DFT results

Q: What does r2SCAN give for Al2ZrO5 (space group Cmcm)?
A: The formation energy per atom is -3.37 eV per atom.

Task: estimate the HISS result for a nanosheet of hafnium zirconium titanium sulfide (HfZrTi<sub>2</sub>S<sub>8</sub>) (space group C2/m, #12) (2 layers).
Answer: IP 7.06 eV

Task: estimate the r2SCAN result for a thin film exposing the (0001) face of Pt-Cu compound Pt<sub>2</sub>Cu (about 13 Å thick, with Ni for the outermost Pt).
Answer: magnetic moment 0.23 μB/atom

Q: What does r²SCAN+SOC give for the (11-20) surface plane of Sr-Ca-Au-Ga compound SrCaAu<sub>2</sub>Ga<sub>2</sub> (space group P-3m1, #164) (9.1 Å film)?
A: The density of electronic states g(E) within roughly 0.2 eV on either side of the Fermi level is 0.544 states/eV per atom.

Task: estimate the SevenNet-l3i5 (machine-learned potential) result for YPt2GaGe (space group P4/nmm) (remark: doubtful: it relaxed to a cell whose proportions differ from the given one's by over 8%).
Answer: compression modulus 123 GPa

Q: What does vdW-DF3-opt2 give for a substitutional Cl dopant (site 1 of 2) in hexagonal graphite (carbon) (1 in 48) (remark: doubtful: the cell's symmetry or starting geometry may have kept it from a lower structure)?
A: The ΔE<sub>sub</sub> is 9.70 eV.

Q: What does OFR2 give for barium calcium magnesium nitride (Ba<sub>2</sub>CaMgN<sub>8</sub>) (space group C2, #5) (remark: doubtful: it includes the strain energy of another functional's geometry)?
A: The mixing enthalpy with respect to C2 BaCaN<sub>4</sub> and C2 BaMgN<sub>4</sub> is 33.53 meV per atom.

Task: estimate the PET-MAD-S 1.6 (machine-learned potential) result for the Sr-Zn-Hg-Al compound Sr<sub>2</sub>Zn<sub>2</sub>HgAl (space group P-6m2, #187).
Answer: elastic modulus C<sub>44</sub> 21.60 GPa, maximum zone-centre vibrational frequency of the computational cell 203.6 cm-1, ν (Hill average) 0.291, polycrystalline longitudinal sound velocity 3.210 km/s, S-wave velocity of the polycrystalline material 1.743 km/s and Debye temperature derived from elastic moduli 194.5 K

Q: What does r2SCAN give for the (001) surface plane of indium bismuth telluride (In<sub>2</sub>BiTe) (space group Cmcm, #63) (12.3 Å film)?
A: The E<sub>surf</sub> is 0.19 J/m².

Task: estimate the BEEF-vdW result for the (010) surface plane of Sr-In-Al compound Sr<sub>3</sub>In<sub>4</sub>Al<sub>2</sub> (space group C2/m, #12) (9.7 Å film).
Answer: work function Φ 3.76 eV

Task: estimate the PET-OMat-S (machine-learned potential) result for the Co-Pt-Pd compound CoPt<sub>2</sub>Pd (space group R-3m, #166) (remark: without LO-TO splitting).
Answer: ω<sub>max</sub>(Γ) 248 cm-1

Q: What does PBEsol give for a (100) film of YNi2Zn4 (about 10 Å thick (on the ordered crystal's own axes), with Ag for the outermost Zn)?
A: The mean nearest-neighbour (NN) spacing is 2.527 Å, the thickness between the outermost atoms is 9.060 Å and the nearest-neighbour distance from a substitution site to the rest of the slab is 2.589 Å.

Q: What does r²SCAN+D3(BJ) give for CdAl<sub>4</sub>SbAsP<sub>2</sub>Se (space group Pm, #6) (remark: doubtful: it includes the strain energy of another functional's geometry)?
A: The formation energy per atom is -0.57 eV per atom.

Q: What does r2SCAN give for a Se dopant on a S site (next to 3 Co and 1 S) in cobalt copper sulfide (Co<sub>3</sub>CuS<sub>8</sub>) (space group R-3, #148) (1 in 16)?
A: The density of electronic states g(E) within roughly 0.4 eV on either side of the Fermi level is 0.550 states/eV per atom.

Task: estimate the rVV10 result for neutral antisite Po on the Sc sublattice in ScPoBr (space group Pmmn, #59) (24-atom cell, from the pure elements).
Answer: E<sub>form</sub> 3.87 eV

Q: What does PBEsol give for the Ni-Au-Ag-In compound NiAuAgIn<sub>2</sub> (space group P3m1, #156)?
A: The elastic modulus C<sub>33</sub> is 173.6 GPa, the elastic modulus C<sub>44</sub> is 33.95 GPa, the ν (Hill average) is 0.389, the polycrystalline longitudinal sound velocity is 3.618 km/s, the S-wave velocity of the polycrystalline material is 1.544 km/s and the Debye temperature derived from elastic moduli is 196.1 K.